tetragonal ZnCd<sub>3</sub>S<sub>4</sub> (space group P-4m2), In replacing Cd (site 2 of 2), 1 of 12 replaced by LDA (remark: doubtful: it includes the strain energy of another functional's geometry) → substitution energy E<sub>sub</sub> 0.82 eV
monoclinic NbMo<sub>2</sub>TiC<sub>4</sub>(0 1 0) slab (space group C2/m), 4.6 Å slab by HSE06 (remark: doubtful: it includes the strain energy of another functional's geometry) → E<sub>surf</sub> 3.22 J/m^2